With r²SCAN, we obtain for GaAl<sub>2</sub>P<sub>3</sub> [Cmc2<sub>1</sub>] a unit-cell edge length a of 3.859 Å, a unit cell dimension b of 20.05 Å, a lattice constant c of 6.350 Å, a volumetric mass density of 2.929 g cm⁻³ and an average nearest-neighbor distance ⟨d<sub>NN</sub>⟩ of 2.366 Å.
With LDA+SOC, we obtain for TlHSe [Pm] (constrained to the CsHSe lattice) a calculated lowest direct bandgap of 1.174 eV.
Calculations on karelianite (V<sub>2</sub>O<sub>3</sub>) (under biaxial strain of -1% in the (10-10) plane) with MGGAC yield a calculated bandgap energy of 0.00 eV. Measurements on unstrained V2O3 (phase not stated) find a band gap of 0.66 eV (70 K).
Calculations on Hg<sub>8</sub>S<sub>6</sub>TeSe [Pm] with Stillinger-Weber (force field) yield an average volume per atom of 26.4 Å³/atom.